First-principles data

[optB86b-vdW] WSSe/WSSe bilayer whose lower layer has its S side up and upper layer its S side down (Se-W-S then S-W-Se from the bottom), stacked midway between AbA BcB and AbA CaC, 8 GPa out-of-plane compression, bottom-to-top site notation, anions capitalized (remark: not checked against measurements; sensitive to the choice of valence shells): energy (enthalpy) difference with respect to the AbA BcB configuration = 60.38 meV per unit cell, vdW gap d_vdW (atomic plane to atomic plane) = 2.623 Å